formula	symmetry	theory	result	measured
La2PdSiO6	P2_1/c	r2SCAN meta-GGA	calculated density 6.10 g/cm³; E_compound − E_competing phases 36 meV per atom; cohesive energy 6.33 eV atom⁻¹	-
BaGeBi2	I-42d	r²SCAN+rVV10	compression modulus 30 GPa	-
Lu13Co18H24	P4/mmm	r2SCAN meta-GGA	average volume per atom 10.9 Å3/atom	-
LuMnSiO5	C2/c	HSE06 hybrid DFT	theoretical energy gap 3.63 eV	-
Li4Be3O5	Imm2	r2SCAN meta-GGA	average volume per atom 7.4 Å3/atom	-
La2FeRhO6	P21/c	r²SCAN+U	compression modulus 182 GPa	-
TiMoMnRu3Ga2	Cmme	r2SCAN meta-GGA	compression modulus 209 GPa	-
TiCoB	Pnma	r2SCAN meta-GGA	G-modulus 137 GPa; modulus of elasticity in tension 346 GPa	-
La3GdO	Pm-3m	r²SCAN+rVV10	E_f -1.26 eV atom⁻¹	-
β-Li3PO4	-	r2SCAN meta-GGA	calculated density 2.51 g/cm³; E_compound − E_competing phases -151 meV per atom; cohesive energy 5.02 eV atom⁻¹	density = 2.471 g/cm³ (β, powder, X-ray density, XRD Rietveld refinement)
SiSe3	P-1	r²SCAN+rVV10	E_f -0.36 eV atom⁻¹	-
FeBrCl2 (001) surface	C2/c	r²SCAN+U+rVV10	surface energy 0.16 J m⁻²	-